DFT results

Si3H8* dissociation into SiH3SiH2SiH2* and H* on Si-terminated NbSi2(10-12) with 5.2 preadsorbed I atoms per nm², slab cell with a surface area of 1.53 nm² by harmonic transition-state theory on RPBE//rev-vdW-DF2 (remark: the surface itself rearranges; the layer rearranges into a higher form than its reference, and a lower one may exist; any barrier to entering the layer is left out; no saddle, as the path falls straight to the products) → log10 of the reaction probability per collision from the gas (300 °C, if the layer doesn't block it) -11.1
hydroxylated monoclinic HfO2(-111), with 2.3 terminal OH, 2.3 bridging OH and 2.3 H2O per nm², recoil ejection of H2O from the surface, recoil group: whole H2O, direction: outward normal, surface attachment: 1 O-Hf bond, depth of group's O below highest atom: 0.25 Å, cell: 1.31 nm², temperature: 0 K by r2SCAN+rVV10 on r2SCAN geometries (remark: not checked against measurements) → frozen-atom removal energy (to take neutral H2O far away with every atom frozen) 1.82 eV
HZO (space group Pc), defect pair of an Y-on-Zr substitution and a F-on-O substitution (Y_{Zr}–F_{O}), polar orthorhombic phase, Hf and Zr in alternate (001) planes, charge 0, on the O site with 2 Zr at 2.04 to 2.16 Å and 1 Hf at 2.13 Å, atom: Y with 6 O at 2.19 to 2.34 Å and 1 F at 2.20 Å, part of the defect by HSE06 ΔSCF on r2SCAN geometries (remark: such values missed their lab check, which had only other elements) → core-level Y 3d binding-energy shift (relative to Y on Hf's site at charge -1) 0.50 eV
amorphous In-Ga-Zn oxide (In:Ga:Zn = 1:1:4), In atom (with a share of the trapped electrons; neighbours O at 2.04, 2.10 and 2.30 Å; nearest metal Zn at 2.73 Å; 1.82 Å from the defect) at an O vacancy holding one H (charge -1; as H on metal; the missing O was bonded to 1 In and 2 Zn; nearest metals Zn at 1.6 Å, Zn at 1.8 Å, In at 1.8 Å, In at 2.8 Å and Zn at 2.8 Å) by LAK on r2SCAN geometries (remark: such values missed their lab check, which had only other elements; a learned potential made the glass; metals trap two of the electrons, and in HSE06 such forms are almost never as stable as charge +1) → quadrupole coupling C_Q of ¹¹⁵In 315 MHz, field-gradient asymmetry η 0.85
pristine Mo(110), surface Mo atom (bonded to 10 Mo, and to Ti of the adsorbate; level with the adsorbate-free surface's top heavy atom; one of 2 alike) beside the adsorbed product of the step Ti(NMe2)3* → Ti(NMe2)2* + NMe2* (earlier: Ti(NMe2)4 dissociates at its bond to NMe2), at a coverage of 0.89/nm² by r2SCAN on r2SCAN+rVV10 geometries (remark: the product may have lower forms) → Bader charge of Mo (ground state) -0.28 e, Bader charge of Mo (with the core hole, counting its charge) -0.73 e
4H-silicon carbide, defect pair of H in an interstitial position and a vanadium-on-Si substitution, 4H polytype, charge 0, spin 1, on the quasi-cubic site of Si, about Cs symmetry, nucleus: Si with 4 C at 1.84 to 1.89 Å, 3.12 Å from the atom with the most spin, mean of 2 alike by DFT-HSE06 (remark: the isotropic part lacks core polarization) → principal ²⁹Si hyperfine value (smallest in size) -5.17 MHz, principal ²⁹Si hyperfine value (middle in size) -5.67 MHz, principal ²⁹Si hyperfine value (largest in size) -7.25 MHz
bare hexagonal La2O3(0001), recoil ejection of O from the surface, single trajectory, topmost O bonded to 3 La atoms of the slab and given 10.56 eV of kinetic energy along the outward normal, 1.20 nm² supercell, T = 0 K by r2SCAN molecular dynamics → gain in potential energy (at 48.08 fs) 8.33 eV, gain in potential energy (at 57.44 fs) 8.61 eV
reaction AlI3* + NiCl2* → AlClI3* + NiCl* on the Al-terminated Ni2Al3(10-11) surface by optB88-vdW//rev-vdW-DF2 (remark: the same calculation in rev-vdW-DF2 missed its lab check; further bonds break past the saddle) → activation barrier from the separately adsorbed reactants 1.08 eV
gaseous YH(tBu)2, name: bis(tert-butyl)hydridoyttrium by ωB97M-V//ωB97X-D3(BJ) → C 2p share of the orbital emptied by vertical ionization 60 %, H 1s share of the orbital emptied by vertical ionization 18 %, Y 4d share of the orbital emptied by vertical ionization 12 %, share of the orbital emptied by vertical ionization that lies outside the free atoms' occupied shells 4 %, root-mean-square radius of the orbital emptied by vertical ionization 1.8 Å
SiH4 adsorbed on Si-terminated IrSi(011) (axes b < a < c) precovered with 4.4 PF3 per nm², slab cell with a surface area of 1.57 nm² by RPBE//rev-vdW-DF2 (remark: the same calculation in rev-vdW-DF2 missed its lab check on clean surfaces; an adsorbed state may be short-lived) → change in adsorption energy from the clean surface (positive if weaker) 0.00 eV
atomic Cl adsorbed on Si-terminated MnP-type RhSi(011) (axes b < a < c) precovered with 12.6 Si per nm², slab cell with a surface area of 1.58 nm² by rev-vdW-DF2 (remark: this method missed its lab check on clean surfaces; the surface itself rearranges; the search may have missed a lower arrangement of the layer) → adsorption energy (negative if bound) -3.54 eV, change in adsorption energy from the clean surface (positive if weaker) 0.09 eV
an extra Rh atom in amorphous GeSe2, Fermi level at mid-gap by PBEsol on r2SCAN geometries (remark: not checked against measurements; a learned potential made the glass; the guest binds to a flaw of the glass in some cells) → most stable charge state 1 e